Calculated properties

formula & symmetry & system & functional & average lattice thermal conductivity at 300 K from the Boltzmann transport equation (machine-learned potential, mass of one element changed) [W/m·K] & κL along the highest-κL direction with one element's mass modified (BTE, MLIP, 300 K) [W/m·K] & lattice thermal conductivity along the least conductive direction at 300 K (BTE, machine-learned potential, atomic mass of one element changed) [W/m·K] & ratio of maximum to minimum directional lattice thermal conductivity at 300 K from the Boltzmann transport equation with a machine learning potential and a modified atomic mass for one element & average isotopically pure lattice thermal conductivity at 300 K (BTE, machine-learning potential, atomic mass of one element changed) [W/m·K] & average phonon linewidth-to-frequency ratio at 300 K from the Boltzmann transport equation using a machine-learned potential with the mass of one element altered [%] \\
\hline
ZnAl4As4Se & R3m & temperature: 300, mass of: Zn, mass: 27.0 & Boltzmann equation in PET-MAD, on a structure that the potential relaxed and DFT didn't, with Zn's mass set to 27 & 40.06 & 43.31 & 33.56 & 1.29 & 41.00 & 0.52 \\
NiPdO2 & Pmmm & temperature: 300, mass of: O, mass: 32.0 & Boltzmann equation in PET-MAD, on a structure that the potential relaxed and DFT didn't, with O's mass set to 32 & 75.03 & 90.52 & 66.62 & 1.36 & 80.65 & 0.37 \\
LaRhO3 & Cmcm & temperature: 300, mass of: La, mass: 89.0 & Boltzmann equation in PET-MAD, on a structure that the potential relaxed and DFT didn't, with La's mass set to 89 & 18.54 & 24.44 & 13.11 & 1.86 & 18.56 & 0.99 \\
CaAl2O4 & P21/m & temperature: 300, mass of: Al, mass: 58.9 & Boltzmann equation in PET-MAD, on a structure that the potential relaxed and DFT didn't, with Al's mass set to 58.9 & 13.28 & 14.88 & 10.37 & 1.43 & 13.33 & 1.69 \\
KYHf2N4 & R-3m & temperature: 300, mass of: K, mass: 85.5 & Boltzmann equation in PET-MAD, on a structure that the potential relaxed and DFT didn't, with K's mass set to 85.5 & 9.02 & 11.84 & 3.37 & 3.51 & 9.19 & 1.48 \\
Ba3Lu4O9 & R3 & temperature: 300, mass of: Lu, mass: 98.0 & Boltzmann equation in PET-MAD, on a structure that the potential relaxed and DFT didn't, with Lu's mass set to 98 & 1.49 & 1.66 & 1.41 & 1.17 & 1.50 & 5.31 \\
La2Mn2O7 & Fd-3m & temperature: 300, mass of: La, mass: 175.0 & Boltzmann equation in PET-OMat, on a structure that the potential relaxed and DFT didn't, with La's mass set to 175 & 4.67 & 4.67 & 4.67 & 1.00 & 4.67 & 2.24 \\
RhIr3S6 & P-1 & temperature: 300, mass of: S, mass: 79.0 & Boltzmann equation in PET-MAD, on a structure that the potential relaxed and DFT didn't, with S's mass set to 79 & 16.47 & 19.28 & 13.88 & 1.39 & 16.69 & 0.26 \\
K2BiSc5Te10 & C2/m & temperature: 300, mass of: K, mass: 204.4 & Boltzmann equation in PET-MAD, on a structure that the potential relaxed and DFT didn't, with K's mass set to 204.4 & 0.74 & 1.18 & 0.38 & 3.08 & 0.75 & 3.12 \\
LiBaBi & Pnma & temperature: 300, mass of: Li, mass: 23.0 & Boltzmann equation in PET-MAD, on a structure that the potential relaxed and DFT didn't, with Li's mass set to 23 & 1.32 & 1.60 & 1.09 & 1.47 & 1.32 & 2.33 \\